crystal  symmetry  system  theory  remark  result
WO3  P2_1/c  Ta incorporated on the W sublattice (TaW)  r²SCAN  the spin is unsure  number of singly occupied orbitals in the +2 charge state 1; number of singly occupied orbitals in the -1 charge state 0.0
AlSb  -  Co incorporated on the Al sublattice (CoAl)  r2SCAN+rVV10  -  number of singly occupied orbitals in the 0 charge state 2; number of singly occupied orbitals in the -1 charge state 3; number of singly occupied orbitals in the -2 charge state 2; m_loc(Co), q = 0, PAW-sphere projection 2.03 μ_B; m_loc(Co), q = -1, PAW-sphere projection 2.20 μ_B; m_loc(Co), q = -2, PAW-sphere projection 1.78 μ_B
ZrO2  Pca2_1  Re incorporated on the Zr sublattice (ReZr)  r²SCAN  the spin is unsure  number of singly occupied orbitals in the +3 charge state 0.0; number of singly occupied orbitals in the +2 charge state 1; number of singly occupied orbitals in the +1 charge state 2; number of singly occupied orbitals in the 0 charge state 3; number of singly occupied orbitals in the -1 charge state 2; number of singly occupied orbitals in the -2 charge state 1
ordered In0.125Al0.875N  Cm  Ta incorporated on the In sublattice (TaIn), an ordered alloy  r²SCAN  the spin is unsure  number of singly occupied orbitals in the +2 charge state 0.0; number of singly occupied orbitals in the +1 charge state 1; number of singly occupied orbitals in the 0 charge state 2; m_loc(Ta), q = +1, PAW-sphere projection 0.63 μ_B; m_loc(Ta), q = 0, PAW-sphere projection 0.88 μ_B
ScAl7N8  Cm  B on Al's site, an ordered alloy, on the 4b site with 4 N neighbours at a mean 1.89 Å  r²SCAN  -  number of singly occupied orbitals in the 0 charge state 0.0; number of singly occupied orbitals in the -1 charge state 1; m_loc(B), q = -1, PAW-sphere projection 0.24 μ_B
ordered PbZr0.5Ti0.5O3  R3m  Ni interstitial defect (Ni_i)  r²SCAN  a lower state may be missing  number of singly occupied orbitals in the +4 charge state 0.0; number of singly occupied orbitals in the +3 charge state 1; number of singly occupied orbitals in the +2 charge state 0.0; number of singly occupied orbitals in the +1 charge state 1; number of singly occupied orbitals in the 0 charge state 0.0; m_loc(Ni), q = +3, PAW-sphere projection 0.59 μ_B
ordered Mg0.125Zn0.875Se  F-43m  Ti incorporated on the Mg sublattice (TiMg), an ordered alloy  r²SCAN  the spin is unsure  number of singly occupied orbitals in the +2 charge state 0.0; number of singly occupied orbitals in the +1 charge state 1; number of singly occupied orbitals in the 0 charge state 2; m_loc(Ti), q = +1, PAW-sphere projection 0.92 μ_B; m_loc(Ti), q = 0, PAW-sphere projection 1.59 μ_B
ordered Hf0.5Zr0.5O2  P-1  Si incorporated on the Zr sublattice (SiZr), an ordered alloy  r²SCAN  -  number of singly occupied orbitals in the +4 charge state 0.0; number of singly occupied orbitals in the +2 charge state 0.0; number of singly occupied orbitals in the 0 charge state 0.0; number of singly occupied orbitals in the -1 charge state 1; number of singly occupied orbitals in the -2 charge state 0.0; m_loc(Si), q = -1, PAW-sphere projection 0.35 μ_B